Calculated properties

When an In atom (with a share of the trapped electrons; neighbours O at 2.29, 2.41 and 2.50 Å; nearest metal Zn at 3.04 Å; 2.51 Å from the defect) at interstitial H (charge -1; as a hydroxyl; nearest metals In at 2.5 Å, In at 2.7 Å, Zn at 2.8 Å, In at 2.8 Å and In at 3.1 Å) in low-density amorphous structure of InGaZnO4 at 5.24 grams per cubic centimetre is calculated with LAK ΔSCF on r²SCAN geometries (remark: not checked against measurements; a learned potential made the glass; metals trap two of the electrons, and in HSE06 such forms are almost never as stable as charge +1; includes a lasting rearrangement of the glass; without the cell's charged background, about 0.2 eV higher per unit of positive charge), the core-level In 3d binding-energy shift (relative to its element's mean in the defect-free film) is -0.29 eV.